First-principles data

MgZnSe2 (space group P-4m2), Pd on Zn's site, an ordered alloy
functional: HSE06
emission width at 300 K (hole capture at charge -1): 0.32 eV

rutile TiO2, Rh_Ti defect
functional: HSE06
emission width at 300 K (electron capture at charge 0): 0.60 eV

alpha-MoO3, Al_i defect
functional: HSE06
remark: a lower state may be missing; this method missed its lab check on levels
emission width at 300 K (hole capture at charge +2): 0.59 eV

cubic La2O3 (space group Ia-3), interstitial Ar
functional: HSE06
remark: the carriers may be the host's own; a lower state may be missing; this method missed its lab check on levels
emission width at 300 K (hole capture at charge -1): 0.58 eV

zinc-blende ZnS, Sb_Zn defect
functional: DD-RSH-CAM
emission width at 300 K (hole capture at charge 0): 0.45 eV

ordered In0.75Al0.25As (space group P-43m, no. 215), Sr_Al defect, ordered alloy
functional: HSE06
remark: not checked against measurements
emission width at 300 K (electron capture at charge 0): 0.21 eV

ordered ZnSe0.25S0.75 (space group P-43m, no. 215), As_S defect, ordered alloy
functional: DD-RSH-CAM
remark: this method missed its lab check on levels
emission width at 300 K (electron capture at charge 0): 0.42 eV

ordered Mg0.75Cd0.25Te (space group P-43m, no. 215), Ag_Cd defect, ordered alloy
functional: DD-RSH-CAM
remark: a charge may not be stable; a lower state may be missing; this method missed its lab check on levels
emission width at 300 K (electron capture at charge 0): 0.29 eV

HfZrO4 (space group P21), Pt on Zr's site, an ordered alloy
functional: HSE06
remark: a charge may not be stable
emission width at 300 K (hole capture at charge -1): 0.77 eV

ordered AlSb0.5As0.5 (space group P-4m2, no. 115), Mo_Al defect, ordered alloy
functional: HSE06
emission width at 300 K (electron capture at charge +1): 0.27 eV

YAG (Al5Y3O12) (space group Ia-3d, no. 230), Bi_Y defect
functional: DD-RSH-CAM
remark: a charge may not be stable
emission width at 300 K (electron capture at charge +1): 0.72 eV

α-MoTe2, Pt_Mo defect
functional: DD-RSH-CAM
emission width at 300 K (hole capture at charge -1): 0.22 eV

ordered In0.5Al0.5P (space group P-4m2, no. 115), Ge_P defect
functional: DD-RSH-CAM
remark: this method missed its lab check on levels
emission width at 300 K (electron capture at charge 0): 0.31 eV

ZnTe (space group F-43m), interstitial Pt
functional: HSE06
remark: a lower state may be missing; this method missed its lab check on levels
emission width at 300 K (electron capture at charge +1): 0.22 eV

ordered Ga0.125Al0.875N (space group Cm, no. 8), Ba_Al defect, chemically ordered alloy, 2a site, 4 N neighbors, mean bond length 1.90 Å
functional: DD-RSH-CAM
remark: a lower state may be missing; this method missed its lab check on levels
emission width at 300 K (electron capture at charge 0): 0.60 eV

inverse spinel Zn2SnO4 (space group P4122), K on Zn's site, on the 4c site with 4 O neighbours at a mean 1.99 Å
functional: HSE06
remark: a lower state may be missing; a charge may not be stable; not checked against measurements
emission width at 300 K (electron capture at charge 0): 0.59 eV